Calculated properties

Task: estimate the MACE-MPA-0 (machine-learned potential) result for Sr2CoGe in R3m (on the lattice of Sr2IrGe).
Answer: G_VRH 10.59 GPa, Hill-averaged Young's modulus 26.23 GPa, elastic constant C11 38.38 GPa, elastic constant C12 5.75 GPa, elastic constant C13 7.59 GPa and elastic constant C33 32.08 GPa

Q: What does RPA@r²SCAN give for Au2In2Bi in P-3m1?
A: The ΔHf is -0.10 eV atom⁻¹.

Task: estimate the DFT-r2SCAN result for BiSbSe3 in P21/m.
Answer: cell volume per atom 30.7 Å³ per atom

Task: estimate the DFT-r2SCAN result for MgZnSn2P4O16 in C2/m.
Answer: ΔHf -2.34 eV atom⁻¹

Task: estimate the DFT (LDA) result for Ba2Sr2Se3Te in I4/mmm (2 GPa).
Answer: directionally averaged hole effective mass (harmonic mean) 0.365 m₀

Q: What does r²SCANh give for AgAuCl4 in C2/m (+4.5% [001] uniaxial strain)?
A: The calculated direct gap Eg,dir is 1.868 eV.

Task: estimate the PET-OMat-S (machine-learned potential) result for ScCo2Al5 in I4/mmm.
Answer: incompressibility 107 GPa

Q: What does DFT-r2SCAN give for Pb3Hg2Se2Te3 in Immm?
A: The cell volume per atom is 30.4 Å³ per atom.

Task: estimate the HSEsol result for Ca5B3O9F in Cm (shear strain of +2.25% between the [100] and [010] directions).
Answer: strong optical absorption onset E_onset at 10 μm⁻¹ 7.741 eV, power reflection coefficient at 589 nm 5.994 %, real refractive index (589 nm) 1.648, extinction coefficient at 589 nm 0.000, real refractive index (193 nm) 1.879 and extinction coefficient at 193 nm 0.003

Q: What does AM05 give for Mo2WN in P63/mmc?
A: The calculated bandgap is 0.00 eV.

Task: estimate the rev-vdW-DF2 result for TaW3Se8 in Pmm2.
Answer: cell volume per atom 20.9 Å³ per atom

Q: What does PET-OMat-S (machine-learned potential) give for Pt5Ru in Cmmm?
A: The G_VRH is 78.25 GPa, the Hill-averaged Young's modulus is 211.7 GPa, the isotropic Poisson ratio (VRH) is 0.353, the isotropic aggregate VP is 4.202 km/s, the polycrystalline transverse sound velocity is 2.005 km/s and the Debye temperature from elastic wave velocities is 270.4 K.

Task: estimate the DFT-PBEsol result for Hf5Mn4Cu in P4/mmm.
Answer: G_VRH 53.99 GPa, Hill-averaged Young's modulus 145.7 GPa, elastic constant C11 280.6 GPa, elastic constant C12 98.68 GPa, elastic constant C13 116.0 GPa and elastic constant C33 231.5 GPa

Q: What does SOGGA11 give for Cs2MoI6 in P-3m1 (same cell size and shape as Cs2UI6)?
A: The magnetization M is 0.22 μB/atom.

Q: What does DFT-PBEsol give for PdNiGe in P4/nmm?
A: The cell volume per atom is 13.3 Å³ per atom.

Q: What does DFT-HSE06 give for Ag2CdGeS3Se in Cm?
A: The cell volume per atom is 24.0 Å³ per atom.

Task: estimate the rev-vdW-DF2 result for Sn2SeTe in Cm.
Answer: ΔHf -0.36 eV atom⁻¹

Q: What does HISS give for CaFeIrGe2 in I-4m2?
A: The near-Fermi-level density of states (DOS, window half-width ≈ 0.2 eV) is 0.264 states/eV per atom, the spin polarization near the Fermi level is 24.97 % and the maximum local spin moment is 3.263 μB.

Task: estimate the DFT-HSE06 result for Al2Ga2S5Se in C2 (under biaxial strain of +1.5% in the (001) plane, other dimensions fixed).
Answer: average electron effective mass 0.14 m₀

Task: estimate the DFT-HSE06 result for CaMgGa2Al in I-4m2 (remark: doubtful: it includes the strain energy of another functional's geometry).
Answer: ΔHf -0.38 eV atom⁻¹

Task: estimate the DFT-r2SCAN result for C14 TiCr2 in P63/mmc (-3% biaxial strain in the (0001) plane).
Answer: out-of-plane strain ε⊥ for the (0001) orientation 3.456 %

Task: estimate the DFT-HSE06 result for GdRhP in I4_1md.
Answer: calculated bandgap 0.00 eV

Task: estimate the r²SCAN+D3(BJ) result for C6H5ClN2O2 in Pc (at 1 GPa).
Answer: calculated direct gap Eg,dir 1.724 eV

Task: estimate the vdW-DF-cx result for CuInSn2O6 in R3.
Answer: cell volume per atom 12.7 Å³ per atom

Q: What does HSE06+D3(BJ) give for C2H3N in P2_1/c (remark: doubtful)?
A: The directionally averaged hole effective mass (harmonic mean) is 6.936 m₀.

Task: estimate the DFT-PBEsol result for GeZr6C6Sn in R3m.
Answer: cell volume per atom 17.2 Å³ per atom

Q: What does DFT (LDA) give for Sc8AlInBi2N4 in Imm2?
A: The near-Fermi-level density of states (DOS, window half-width ≈ 0.4 eV) is 0.499 states/eV per atom.

Task: estimate the DFT-PBEsol result for CrAg3Te4 in P-43m.
Answer: magnetization M 0.14 μB/atom

Task: estimate the r²SCAN+D3(BJ) result for C14H4I6N4 in P-1.
Answer: ΔHf 0.12 eV atom⁻¹

Task: estimate the rVV10 result for C5H4N2O2 in P2_1/m (2 GPa).
Answer: calculated bandgap 2.61 eV

Q: What does DFT-HSE06 give for Pd5ZnBi in P4/mmm?
A: The calculated bandgap is 0.00 eV.

Task: estimate the DFT-r2SCAN result for Ag4Cu3Al in I4/mmm (+3.6% strain along the [001] axis, no transverse cell relaxation).
Answer: average nearest-neighbour interatomic distance 2.764 Å, minimum distance from Ag to its nearest neighbors 2.752 Å and distance from Ag to its farthest first-shell neighbor 2.803 Å